With rev-vdW-DF2, we obtain for solid Ru(C6H4N)(C5H5) (C6H4N has SMILES [N-]=C=C1C=CC=C1) (molecular crystal, space group P212121, 4 formula units per primitive cell, hypothetical packing copied from the Fe analogue) an average Ru-C bond distance of 2.185 angstrom, a closest intermolecular N···H contact of 2.39 angstrom, a closest intermolecular C···H contact of 2.69 angstrom, a closest intermolecular N···C contact of 3.27 angstrom and a closest intermolecular Ru···C contact of 4.34 angstrom.